Computed values

Formula & Symmetry & Case & Theory & Remark & Result \\
\hline
W$_{5}$VN$_{6}$ & P3m1, trigonal & - & HISS+SOC & - & density of states within about 0.4 eV of the Fermi level 0.498 states/eV per atom \\
In$_{8}$AsPS$_{4}$ & Amm2, orthorhombic & - & r2SCAN meta-GGA & - & density of states within about 0.4 eV of the Fermi level 0.235 states/eV per atom \\
Ti$_{2}$AsPSe$_{8}$ & C2/m, monoclinic & -2.4% equibiaxial strain in (001) & r2SCAN+D3(BJ) & - & density of states within about 0.4 eV of the Fermi level 0.328 states/eV per atom; energy relative to the unstrained cell 6.694 meV/atom; mean in-plane stress, positive in tension -2.087 GPa \\
IrRh2Pt12 & I4/m & at 10 GPa & AM05 & - & density of states within about 0.4 eV of the Fermi level 1.486 states/eV per atom \\
Pd15AgSn4 & P4/mmm & - & DFT-LDA & - & density of states within about 0.4 eV of the Fermi level 0.624 states/eV per atom \\
Mo2C & Pnma & on the lattice of Nb2C & r2SCAN meta-GGA & - & density of states within about 0.4 eV of the Fermi level 0.652 states/eV per atom \\
Ba$_{2}$Mg$_{4}$CoPt & Pm, monoclinic & - & r2SCAN meta-GGA & - & density of states within about 0.4 eV of the Fermi level 0.578 states/eV per atom; spin polarisation near the Fermi level -6.82 %; largest spin moment on one atom 1.811 μB; energy relative to the Amm2 order with 67% unlike pairs 5.049 meV/atom \\
Co$_{13}$Ir$_{3}$ & P4/mmm, tetragonal & - & DFT (PBEsol) & doubtful: it relaxed to a cell whose proportions differ from the given one's by over 8% & density of states within about 0.4 eV of the Fermi level 1.436 states/eV per atom; spin polarisation near the Fermi level -62.66 %; largest spin moment on one atom 1.881 μB \\
MgTi2O4 & Cmcm & - & HSE06 hybrid DFT & - & density of states within about 0.4 eV of the Fermi level 0.268 states/eV per atom \\
ZrIrSi & P2$_{1}$/m, monoclinic & - & DFT (PBEsol) & - & density of states within about 0.4 eV of the Fermi level 0.550 states/eV per atom; energy relative to the P-62m structure 1.67 meV/atom \\
Mo$_{4}$ZrSTe$_{9}$ & Cm, monoclinic & - & HSE06 hybrid DFT & - & density of states within about 0.4 eV of the Fermi level 0.216 states/eV per atom \\
Y2FeCoGe4 & C2 & +0.75% biaxial strain in the (001) plane & HISS & - & density of states within about 0.4 eV of the Fermi level 0.386 states/eV per atom \\
WMo$_{2}$CrC$_{4}$ & Cm, monoclinic & - & r2SCAN meta-GGA & - & density of states within about 0.4 eV of the Fermi level 0.242 states/eV per atom; energy relative to the Amm2 order -2.095 meV/atom \\
ZrTa$_{7}$C$_{4}$ & Pm, monoclinic & - & DFT (PBEsol) & - & density of states within about 0.4 eV of the Fermi level 0.488 states/eV per atom \\
Ni3PtAg5 & Imm2 & spins ferromagnetic & optB86b-vdW & - & density of states within about 0.4 eV of the Fermi level 0.996 states/eV per atom; spin polarisation near the Fermi level -27.89 %; largest spin moment on one atom 0.345 μB \\
YLu$_{5}$Ru$_{4}$Ni$_{2}$ & I4/mmm, tetragonal & at p = 3 GPa & HSE06 hybrid DFT & - & density of states within about 0.4 eV of the Fermi level 0.352 states/eV per atom \\
Sn$_{3}$Si$_{3}$C$_{4}$Ge$_{2}$ & Cm, monoclinic & biaxially strained by +1.6% in the (001) plane, cell otherwise fixed & LAK & - & density of states within about 0.4 eV of the Fermi level 0.090 states/eV per atom \\
NbW$_{2}$Mo$_{3}$Co$_{7}$ & R3m, rhombohedral & -3.6% equibiaxial strain in (0001) & mBEEF & - & density of states within about 0.4 eV of the Fermi level 1.087 states/eV per atom; spin polarisation near the Fermi level -17.57 %; largest spin moment on one atom 1.529 μB \\
Nb$_{8}$Co$_{4}$SnSb$_{3}$ & Cm, monoclinic & -2.4% equibiaxial strain in (100) & HSE06 hybrid DFT & doubtful: the cell's symmetry or starting geometry may have kept it from a lower structure & density of states within about 0.4 eV of the Fermi level 0.514 states/eV per atom; energy relative to the unstrained cell 34.32 meV/atom; mean in-plane stress, positive in tension -2.844 GPa \\
HfZrV$_{6}$Ge$_{4}$ & Amm2, orthorhombic & biaxially strained by +2.4% in the (001) plane, cell otherwise fixed & r2SCAN+D3(BJ) & doubtful: the average over energy may be far from the value at the Fermi level itself, and can even change the other way & density of states within about 0.4 eV of the Fermi level 0.533 states/eV per atom \\
NiSbO2 & C2221 & spins ferromagnetic & r2SCAN meta-GGA & - & density of states within about 0.4 eV of the Fermi level 0.128 states/eV per atom; spin polarisation near the Fermi level -67.61 %; largest spin moment on one atom 1.013 μB \\
NdRh6Ge4 & P-6m2 & at 16 GPa & r2SCAN meta-GGA & - & density of states within about 0.4 eV of the Fermi level 0.356 states/eV per atom \\
HfZr$_{2}$SnTe$_{8}$ & P2/m, monoclinic & - & rVV10 & - & density of states within about 0.4 eV of the Fermi level 0.406 states/eV per atom; shear modulus (Hill average) 14.68 GPa; Young's modulus (Hill average) 37.73 GPa; Poisson's ratio (Hill average) 0.286 \\
Ga$_{2}$Al$_{5}$P$_{4}$Bi$_{3}$ & R3m, rhombohedral & - & optB88-vdW & - & density of states within about 0.4 eV of the Fermi level 0.107 states/eV per atom \\